| Crystal | Symmetry | Method | Formation energy [eV atom⁻¹] |
|---|---|---|---|
| InMg3N3 | No. 166 | r2SCAN | -0.65 |